Relaxed structures from a DFT study of interstitial O near the interface of SiO2 on the polar faces of 4H-SiC

They can include metastable forms and reference structures, such as a clean host or a free molecule. Learned potentials proposed many of the starting structures, and made any amorphous part.

A periodic cell (C182H16O127Si240), relaxed in HSE06:
565
Lattice="10.6704 11.089 0 -11.524 11.089 0 -0.8096 0.6209 25.9901" pbc="T T T"
C 3.629 15.725 0.518
C -7.928 7.634 0.632
C 6.171 6.843 0.679
C -4.947 6.865 0.714
C 3.164 7.6 0.66
C -2.824 9.032 0.713
C 8.279 9.04 0.715
C -3.561 12.143 0.743
C 7.542 12.139 0.747
C 4.511 12.72 0.655
C -6.593 12.755 0.652
C 0.547 16.392 0.734
C 1.885 2.388 0.796
C -1.081 3.057 0.82
C 4.017 4.666 0.752
C 0.965 5.306 0.776
C -1.913 6.074 0.817
C 0.185 8.288 0.824
C -5.789 9.827 0.789
C 5.308 9.808 0.789
C -8.774 10.576 0.772
C 2.323 10.55 0.776
C -0.671 11.202 0.781
C 10.43 11.21 0.787
C 1.464 13.466 0.769
C -1.506 14.143 0.801
C -4.492 14.991 0.795
C 6.605 14.982 0.791
C -2.331 17.158 0.816
C -0.241 19.385 0.815
Si 3.203 13.985 1.242
Si 2.326 16.948 1.18
Si 2.712 5.881 1.325
Si -6.222 8.095 1.339
Si 4.881 8.07 1.329
Si -4.061 10.332 1.28
Si 7.035 10.328 1.284
Si -7.911 13.976 1.308
Si -5.769 16.23 1.35
Si 5.306 16.221 1.304
Si -3.663 18.411 1.349
Si 0.605 3.584 1.42
Si -2.361 4.325 1.403
Si -3.248 7.324 1.358
Si 1.9 8.813 1.362
Si -1.115 9.5 1.391
Si 4.038 11.038 1.37
Si -7.058 11.059 1.365
Si 1.037 11.746 1.389
Si -10.062 11.757 1.403
Si -4.927 13.277 1.362
Si 6.171 13.266 1.361
Si 0.185 14.669 1.394
Si -2.783 15.413 1.403
Si -0.647 17.678 1.445
Si 1.471 19.918 1.35
Si -1.539 20.595 1.391
Si -0.234 6.589 1.467
Si -1.889 12.457 1.509
Si 9.208 12.458 1.518
C 2.324 16.936 3.131
C 2.727 5.863 3.224
C -3.225 7.323 3.241
C -6.221 8.078 3.222
C 4.881 8.067 3.219
C -4.062 10.318 3.198
C 7.034 10.314 3.2
C -7.06 11.046 3.247
C 4.037 11.036 3.248
C -4.93 13.247 3.248
C 6.167 13.242 3.245
C -7.907 13.987 3.213
C 3.195 13.987 3.168
C -5.792 16.208 3.236
C 5.299 16.203 3.203
C -3.648 18.41 3.235
C 1.48 19.9 3.238
C 0.618 3.612 3.294
C -2.364 4.362 3.275
C -0.228 6.579 3.317
C 1.903 8.806 3.251
C -1.099 9.524 3.271
C -10.054 11.76 3.28
C 1.043 11.759 3.268
C -1.921 12.48 3.342
C 9.175 12.479 3.35
C 0.195 14.7 3.27
C -2.787 15.449 3.274
C -0.647 17.664 3.297
C -1.523 20.614 3.27
Si -4.508 8.577 3.839
Si 6.592 8.573 3.839
Si 4.882 14.478 3.848
Si 1.917 15.217 3.825
Si 4.021 17.435 3.827
Si 0.209 1.896 3.938
Si 2.333 4.128 3.865
Si -0.657 4.848 3.91
Si -3.663 5.599 3.861
Si 4.447 6.35 3.857
Si 1.48 7.089 3.9
Si -1.523 7.809 3.901
Si -7.49 9.314 3.868
Si 3.608 9.306 3.87
Si 0.618 10.031 3.889
Si -2.372 10.754 3.906
Si 8.725 10.752 3.908
Si -5.352 11.523 3.868
Si 5.744 11.519 3.868
Si -8.34 12.266 3.881
Si 2.759 12.268 3.862
Si -0.214 12.987 3.926
Si -3.224 13.726 3.898
Si 7.87 13.725 3.898
Si -6.212 14.479 3.867
Si -1.076 15.935 3.897
Si -4.08 16.689 3.872
Si 1.072 18.166 3.855
Si -1.942 18.896 3.892
Si 0.192 21.117 3.889
C -4.509 8.569 5.738
C 6.59 8.567 5.738
C 4.885 14.471 5.747
C 1.918 15.216 5.735
C 4.026 17.435 5.729
C 1.067 18.165 5.749
C 0.2 1.897 5.808
C 2.341 4.126 5.762
C -0.657 4.853 5.784
C -3.658 5.599 5.75
C 4.455 6.348 5.75
C 1.484 7.083 5.78
C -1.518 7.812 5.78
C -7.49 9.307 5.761
C 3.608 9.305 5.765
C 0.62 10.034 5.781
C -2.374 10.758 5.784
C 8.723 10.755 5.785
C -5.354 11.509 5.759
C 5.742 11.507 5.758
C -8.34 12.26 5.776
C 2.757 12.263 5.763
C -0.225 12.989 5.799
C -3.227 13.724 5.777
C 7.868 13.723 5.776
C -6.21 14.473 5.76
C -1.079 15.94 5.774
C -4.078 16.689 5.758
C -1.94 18.898 5.773
C 0.194 21.119 5.781
Si 0.636 3.629 6.393
Si -2.373 4.363 6.378
Si 2.76 5.849 6.397
Si -0.224 6.583 6.385
Si -3.237 7.331 6.366
Si -6.214 8.069 6.371
Si 4.887 8.072 6.379
Si 1.906 8.806 6.401
Si -1.088 9.535 6.404
Si -4.083 10.28 6.399
Si 7.014 10.278 6.399
Si -7.059 11.026 6.396
Si 4.037 11.028 6.393
Si -10.043 11.756 6.412
Si 1.055 11.761 6.407
Si -1.944 12.487 6.389
Si 9.15 12.484 6.39
Si -4.936 13.228 6.384
Si 6.157 13.228 6.38
Si -7.91 13.981 6.4
Si 3.186 13.983 6.389
Si 0.215 14.72 6.383
Si -2.793 15.452 6.378
Si -5.791 16.204 6.371
Si 5.3 16.202 6.362
Si 2.336 16.935 6.383
Si -0.642 17.669 6.372
Si -3.658 18.42 6.368
Si 1.481 19.888 6.391
Si -1.514 20.621 6.402
C -3.238 7.335 8.239
C -5.795 16.204 8.249
C 5.298 16.203 8.243
C -0.638 17.673 8.247
C -3.662 18.425 8.241
C 0.642 3.629 8.264
C -2.37 4.359 8.252
C 2.759 5.846 8.288
C -0.216 6.585 8.254
C -6.211 8.066 8.265
C 4.888 8.069 8.269
C -9.189 8.798 8.28
C 1.907 8.804 8.286
C -1.086 9.538 8.286
C -4.083 10.282 8.289
C 7.013 10.282 8.289
C -7.061 11.021 8.289
C 4.035 11.024 8.289
C -10.045 11.759 8.296
C 1.053 11.763 8.295
C -1.946 12.482 8.259
C 9.148 12.48 8.258
C -4.941 13.216 8.263
C 6.153 13.216 8.261
C -7.908 13.974 8.291
C 3.187 13.976 8.286
C 0.219 14.719 8.259
C -2.791 15.448 8.254
C 2.332 16.932 8.28
C -1.513 20.625 8.284
Si -1.061 3.105 8.848
Si -1.938 6.117 8.827
Si -4.53 14.948 8.838
Si 6.562 14.948 8.835
Si -2.36 17.206 8.826
Si 1.05 5.348 8.911
Si -4.934 6.832 8.889
Si -7.908 7.566 8.916
Si 3.19 7.572 8.916
Si 0.198 8.304 8.904
Si -2.8 9.047 8.904
Si -5.787 9.784 8.923
Si 5.309 9.788 8.925
Si -8.764 10.523 8.916
Si 2.333 10.528 8.919
Si -11.762 11.267 8.909
Si -0.663 11.269 8.91
Si -3.648 12.008 8.918
Si 7.446 12.008 8.917
Si -6.638 12.739 8.94
Si 4.455 12.742 8.942
Si -9.614 13.49 8.923
Si 1.484 13.493 8.927
Si -1.482 14.196 8.851
Si -7.488 15.698 8.917
Si 3.606 15.698 8.918
Si 0.627 16.437 8.912
Si -5.359 17.923 8.892
Si -0.228 19.391 8.901
Si -3.228 20.137 8.905
C -1.049 3.09 10.702
C -1.937 6.12 10.671
C -1.47 14.182 10.709
C -4.539 14.936 10.686
C 6.553 14.936 10.683
C -2.361 17.21 10.672
C 1.05 5.342 10.811
C -4.932 6.829 10.783
C -7.903 7.566 10.819
C 3.195 7.574 10.813
C 0.194 8.296 10.79
C -2.801 9.044 10.796
C -5.787 9.782 10.824
C 5.309 9.786 10.827
C -8.768 10.522 10.801
C 2.328 10.527 10.805
C -11.766 11.273 10.797
C -0.668 11.275 10.8
C -3.644 12.011 10.826
C 7.45 12.011 10.824
C -9.616 13.496 10.822
C 1.481 13.5 10.831
C -7.483 15.697 10.815
C 3.611 15.698 10.823
C 0.625 16.432 10.819
C -5.359 17.921 10.785
C -0.232 19.384 10.789
C -3.23 20.135 10.797
C -6.64 12.736 10.862
C 4.452 12.739 10.869
Si -2.368 4.353 11.086
Si -2.791 15.443 11.091
Si 0.599 3.618 11.439
Si -5.326 5.092 11.387
Si 2.767 5.848 11.43
Si -0.259 6.56 11.391
Si -3.216 7.298 11.386
Si -9.199 8.798 11.415
Si 1.897 8.802 11.415
Si -1.084 9.542 11.394
Si -4.076 10.279 11.437
Si 7.019 10.281 11.44
Si -10.052 11.763 11.401
Si 1.045 11.766 11.409
Si -4.917 13.253 11.449
Si -5.752 16.182 11.386
Si -0.685 17.65 11.396
Si -3.642 18.388 11.387
Si -1.512 20.631 11.393
Si -1.512 1.424 11.451
Si -6.196 8.059 11.462
Si 4.9 8.063 11.462
Si -7.074 10.996 11.477
Si 4.021 10.999 11.483
Si -1.936 12.515 11.454
Si 6.178 13.253 11.45
Si -7.92 13.986 11.484
Si 3.174 13.991 11.501
Si 0.177 14.711 11.457
Si 2.337 16.932 11.453
C -2.36 4.334 12.808
C -2.785 15.426 12.813
C -5.279 5.079 13.265
C 2.788 5.863 13.316
C -0.286 6.528 13.288
C -3.195 7.266 13.279
C -9.218 8.793 13.287
C 1.877 8.795 13.288
C -1.081 9.555 13.262
C -4.076 10.277 13.322
C 7.018 10.278 13.327
C -10.048 11.763 13.255
C 1.048 11.766 13.265
C -5.707 16.169 13.265
C -0.713 17.619 13.295
C -3.625 18.356 13.28
C -1.509 20.644 13.26
C -1.516 1.449 13.424
C 0.56 3.618 13.377
C -6.177 8.053 13.402
C 4.916 8.055 13.403
C -7.077 10.978 13.399
C 4.017 10.977 13.406
C -1.942 12.54 13.429
C -4.905 13.267 13.38
C 6.194 13.264 13.38
C -7.939 14.003 13.433
C 0.136 14.713 13.409
C 2.357 16.946 13.356
C 3.155 14.009 13.462
Si -0.901 4.787 13.829
Si -3.457 5.433 13.786
Si -1.501 7.81 13.841
Si -1.332 15.88 13.843
Si -3.887 16.523 13.788
Si -1.93 18.901 13.843
Si -2.741 2.878 13.868
Si -6.542 6.296 13.918
Si 4.549 6.296 13.906
Si 1.423 7.064 13.873
Si -10.48 10.042 13.872
Si 0.617 10.043 13.881
Si -2.368 10.772 13.926
Si 8.728 10.771 13.926
Si -3.17 13.969 13.871
Si 0.994 18.159 13.891
Si 0.225 1.871 13.977
Si 2.252 4.193 13.964
Si -4.432 8.523 13.956
Si 6.661 8.524 13.956
Si -7.541 9.213 14.028
Si 3.55 9.21 14.037
Si -5.352 11.516 13.957
Si 5.74 11.517 13.966
Si -8.365 12.234 13.951
Si 2.732 12.234 13.963
Si -0.204 12.96 13.993
Si -6.182 14.503 13.952
Si 4.922 14.502 13.958
Si 1.818 15.284 14.04
C -2.371 4.402 15.123
C -2.808 15.494 15.13
H 1.273 7.129 15.32
H 0.834 18.233 15.339
O -6.304 6.158 15.546
O 4.757 6.16 15.538
O -1.556 7.94 15.471
O -10.43 10.209 15.515
O 0.668 10.21 15.526
O -1.989 19.029 15.473
O 0.425 1.655 15.637
O 2.008 4.504 15.553
O -4.102 8.556 15.585
O 6.986 8.557 15.586
O -7.769 8.936 15.645
O -2.361 10.508 15.556
O 8.732 10.506 15.556
O -5.445 11.522 15.572
O 5.631 11.531 15.582
O -8.577 12.117 15.581
O 2.52 12.113 15.592
O -6.051 14.717 15.585
O 5.09 14.717 15.587
O 3.31 8.925 15.654
O -0.003 12.741 15.653
O 1.562 15.57 15.656
Si -2.608 8.998 16.122
Si -3.043 20.086 16.122
H -2.383 4.443 16.208
Si -10.002 11.627 16.204
Si 1.098 11.627 16.219
H -2.826 15.534 16.215
Si -6.389 16 16.511
Si 4.758 16.001 16.514
H -0.731 1.749 17.039
Si 2.343 5.131 16.999
O 2.382 6.745 17.089
Si -8.017 8.24 17.104
Si 3.04 8.235 17.114
Si -5.287 11.827 17.133
Si 5.764 11.833 17.148
H -1.122 12.849 17.096
Si 1.973 16.22 17.09
O 2.023 17.833 17.08
O -4.061 12.856 17.317
O 6.991 12.857 17.346
O -7.711 15.676 17.384
O 3.451 15.652 17.397
O -4.831 5.28 17.648
O -5.306 16.354 17.648
O -2.346 8.944 17.69
O -6.623 12.534 17.72
O 4.429 12.552 17.734
O -2.791 20.024 17.69
O -6.561 8.188 17.789
O 4.491 8.174 17.811
O -9.894 11.47 17.802
O 1.216 11.488 17.821
O -1.107 1.529 17.9
O -5.012 10.398 17.851
O 6.021 10.398 17.864
O 1.332 4.438 18.046
O -1.499 12.637 17.959
O -9.021 9.083 18.051
O 2.053 9.092 18.069
O 1.082 15.683 18.327
Si -2.915 13.241 18.386
Si 8.174 13.25 18.37
O -2.38 3.785 18.47
O -2.82 14.864 18.506
Si -5.519 9.073 18.634
Si 5.541 9.06 18.645
O -2.154 6.483 18.7
O -2.614 17.561 18.723
Si -2.706 7.99 18.937
Si -9.639 10.299 18.921
Si 1.472 10.323 18.947
Si -3.164 19.072 18.936
O -4.774 19.153 19.034
O -4.317 8.081 19.056
Si -7.03 13.295 19.091
Si 4.112 13.309 19.135
O -8.608 13.629 19.114
Si -5.218 5.034 19.243
Si -5.699 16.124 19.243
O 2.554 13.7 19.29
Si 1.77 3.631 19.385
O -6.148 14.586 19.403
O 5.047 14.573 19.401
Si -2.398 5.067 19.459
Si -2.865 16.15 19.489
O -0.381 21.081 19.63
H -6.259 5.936 19.725
O 0.073 10.032 19.69
Si 1.45 14.809 19.655
H -6.717 17.051 19.723
O -3.354 12.548 19.782
O 7.777 12.591 19.791
O 4.854 9.549 20.009
O -6.246 9.581 19.968
O 0.474 2.937 20.054
O -3.868 5.211 20.12
O -4.348 16.278 20.122
O -8.618 10.633 20.154
O 2.517 10.667 20.159
O 0.089 14.114 20.187
O -2.034 8.585 20.264
O -6.646 12.272 20.271
O 4.542 12.254 20.27
O -2.51 19.688 20.263
O 2.329 4.759 20.411
O -1.294 4.833 20.607
Si -7.07 10.771 20.655
Si 4.064 10.775 20.676
O -1.778 15.934 20.657
Si -1.006 9.684 20.84
Si -1.448 20.773 20.802
O 2.001 15.755 20.88
Si -0.465 3.581 21.219
O -1.869 10.965 21.324
O 9.255 10.984 21.299
Si -2.859 12.249 21.284
Si 8.28 12.277 21.285
Si -0.956 14.692 21.294
O 1.009 6.743 21.593
O -1.982 13.539 21.739
O -1.49 2.464 21.752
Si 1.723 5.307 21.796
O 0.621 17.796 21.76
O -0.251 9.01 22.11
O -0.678 20.105 22.06
O -6.59 10.686 22.2
O 4.538 10.718 22.227
O -4.192 12.033 22.202
O 6.954 12.058 22.211
Si 1.218 16.346 22.177
O 0.584 4.231 22.301
O -0.024 15.317 22.485
Si 0.222 7.599 22.719
O 2.971 5.525 22.779
Si -0.231 18.737 22.763
Si -5.479 11.506 23.063
Si 5.65 11.568 23.066
O -1.076 6.744 23.212
O -1.544 17.889 23.23
O 2.09 16.61 23.515
O 4.837 12.716 23.831
O -6.309 12.587 23.897
O 1.242 7.77 23.968
Si -7.634 16.316 24.044
O 0.727 19.046 24.036
O -2.238 4.473 24.147
O -7.271 14.784 24.116
O -2.676 15.547 24.122
O -6.22 17.121 24.099
O 3.615 14.78 24.237
O -6.041 5.988 24.331
O 3.97 8.147 24.286
O -7.157 8.199 24.284
O -4.41 8.219 24.315
O -4.917 10.611 24.267
O 6.18 10.695 24.306
O -1.767 13.113 24.341
O -4.806 19.386 24.292
O -1.312 2.057 24.354
O 2.334 10.016 24.369
O -8.696 10.151 24.358
O -2.375 10.366 24.366
O 0.006 11.248 24.359
O -11.081 11.272 24.354
O 2.249 12.586 24.367
O -8.9 12.727 24.391
O -2.797 21.5 24.361
Si -1.472 5.884 24.512
Si -1.926 16.966 24.492
Si 3.228 16.266 24.62
Si -5.784 7.51 24.838
Si 5.381 7.508 24.791
Si 2.456 8.459 24.785
Si -8.651 8.59 24.773
Si -3.772 9.655 24.847
Si -7.432 13.331 24.751
Si 3.66 13.283 24.757
Si 7.33 9.717 24.852
Si 1.51 11.266 24.922
Si -9.582 11.359 24.921
Si -1.459 11.623 24.911
Si 9.652 11.652 24.916
Si -2.283 3.133 25.086
Si -2.722 14.211 25.068
O 2.969 5.569 25.339
O -0.518 16.766 25.312
O -0.077 5.685 25.35
O -2.51 6.785 25.379
O -4.078 13.242 25.358
O 7.042 13.236 25.366
O -2.974 17.84 25.373
H 1.013 3.029 25.692
H -4.844 4.503 25.687
H -0.648 8.857 25.72
H 4.47 10.441 25.686
H -6.624 10.462 25.687
H 0.573 14.093 25.664
H -5.283 15.615 25.691
H -1.072 19.963 25.711
